Within r2SCAN + SOC, Cr2Co3Zn (P4/mmm) is found to have an orbital magnetic moment of chromium with spins along c of 0.003 Bohr magnetons and an orbital moment μ<sub>L</sub> of Cr for spins parallel to the a axis of 0.000 Bohr magnetons.

Within r2SCAN + SOC, Mn2Au6In (C2/m) is found to have an orbital magnetic moment of manganese with spins along [1 0 −0.37] of -0.005 Bohr magnetons, an orbital magnetic moment of indium with spins along [1 0 −0.37] of -0.001 Bohr magnetons, a m<sub>orb</sub>(Mn) for M ∥ b of -0.007 Bohr magnetons and a m<sub>orb</sub>(In) for M ∥ b of -0.002 Bohr magnetons.

CrTaO<sub>4</sub> (Cmmm) was studied in r2SCAN + SOC, where its m<sub>orb</sub>(Cr) for M ∥ [140] equals -0.031 Bohr magnetons.

HfFeAs (Pnma) was studied in r2SCAN + SOC, where its m<sub>orb</sub>(Hf) for M ∥ b equals -0.013 Bohr magnetons and its orbital moment μ<sub>L</sub> of Hf for spins parallel to the a axis equals -0.012 Bohr magnetons.